Calculated properties

Q: What does GFN1-xTB (tight binding) give for WZ aluminum arsenide?
A: The lowest optical phonon frequency at Γ (imaginary shown as negative) is 38.40 cm^-1.

Q: What does DFT (PBEsol) give for Zn5Ga3 [R-3m]?
A: The V/N is 15 Å³ per atom.

Q: What does MACE-MPA-0 (machine-learned potential) give for GaInAsSb [R3m, rhombohedral]?
A: The elastic stiffness constant C44 is 19.08 GPa, the polycrystalline Poisson's ratio ν (Hill average) is 0.297, the H_V (empirical estimate) is 3.364 GPa, the longitudinal sound velocity v_l (polycrystalline) is 3.810 km/s, the shear sound speed (polycrystalline) is 2.046 km/s and the Debye temperature Θ_D from the average sound velocity is 219.5 K.

Q: What does DFT (PBEsol) give for ordered Mg0.25Zn0.75S [P3m1, trigonal] (-3.6% uniaxial strain along [0001], other dimensions held) (remark: without LO-TO splitting)?
A: The highest-frequency Γ mode without LO–TO splitting is 407 cm^-1.